H interstitial in 1:1:2 (In:Ga:Zn) amorphous In-Ga-Zn oxide
functional: HISS
remark: a learned potential made the glass; not checked against measurements; some of its traps are shallow in r2SCAN, and may ionise in a larger cell
standard deviation over samples of the transition level (+1/-1, between each charge's most stable site): 0.21 eV

an O vacancy in amorphous In-Ga oxide (In:Ga = 1:2)
functional: HISS
remark: a learned potential made the glass; not checked against measurements
standard deviation over samples of the transition level (+2/0, between each charge's most stable site): 0.16 eV

H interstitial in 4:1:1 (In:Ga:Zn) amorphous In-Ga-Zn oxide
functional: DFT-HSE06
remark: a learned potential made the glass; not checked against measurements; the RPA puts such levels lower in energy
standard deviation over samples of the transition level (+1/-1, between each charge's most stable site, counting only the hydride at -1): 0.19 eV

O-site vacancy in 5:1 In:Zn amorphous oxide (cation atomic ratio)
functional: HISS
remark: a learned potential made the glass; not checked against measurements; some of its traps are shallow in r2SCAN, and may ionise in a larger cell
standard deviation over samples of the transition level (+2/0, between each charge's most stable site): 0.20 eV

low-density a-InGaZnO₄ (5.24 g/cm³) with interstitial H
functional: DFT-HSE06
remark: a learned potential made the glass; not checked against measurements; the RPA puts such levels lower in energy; some of its traps are shallow in r2SCAN, and may ionise in a larger cell
standard deviation over samples of the transition level (+1/-1, between each charge's most stable site): 0.19 eV

H interstitial in amorphous In-Ga-O (In:Ga = 3:1)
functional: DD-PBE0
remark: a learned potential made the glass; not checked against measurements; some of its traps are shallow in r2SCAN, and may ionise in a larger cell
standard deviation over samples of the transition level (+1/-1, between each charge's most stable site): 0.13 eV

H interstitial in 1:3:6 (In:Ga:Zn) amorphous In-Ga-Zn oxide
functional: DFT-r2SCAN
remark: a learned potential made the glass; not checked against measurements; the RPA puts such levels lower in energy; some of its traps are shallow in r2SCAN, and may ionise in a larger cell
standard deviation over samples of the transition level (+1/-1, between each charge's most stable site): 0.24 eV

H interstitial in amorphous In-Ga-O (In:Ga = 1:1)
functional: HISS
remark: a learned potential made the glass; not checked against measurements
standard deviation over samples of the transition level (+1/-1, between each charge's most stable site, counting only the hydride at -1): 0.09 eV

interstitial H in amorphous In-Ga-Zn oxide (In:Ga:Zn = 3:1:2)
functional: DFT-r2SCAN
remark: a learned potential made the glass; not checked against measurements; the RPA puts such levels lower in energy
standard deviation over samples of the transition level (+1/-1, between each charge's most stable site, counting only the hydride at -1): 0.12 eV

oxygen vacancy in 3:1:1 amorphous In-Ga-Zn oxide (In:Ga:Zn cation ratio)
functional: HSE06 (relaxed in HSE06)
remark: a learned potential made the glass; not checked against measurements; the RPA puts such levels lower in energy; some of its traps are shallow in r2SCAN, and may ionise in a larger cell
standard deviation over samples of the transition level (+2/0, between each charge's most stable site): 0.23 eV

H interstitial in 1:1:4 (In:Ga:Zn) amorphous In-Ga-Zn oxide
functional: DFT-r2SCAN
remark: a learned potential made the glass; not checked against measurements; the RPA puts such levels lower in energy
standard deviation over samples of the transition level (+1/-1, between each charge's most stable site, counting only the hydride at -1): 0.16 eV

an O vacancy in amorphous In-Ga-Zn oxide (In:Ga:Zn = 5:1:6)
functional: DFT-HSE06
remark: a learned potential made the glass; not checked against measurements; the RPA puts such levels lower in energy; some of its traps are shallow in r2SCAN, and may ionise in a larger cell
standard deviation over samples of the transition level (+2/0, between each charge's most stable site): 0.12 eV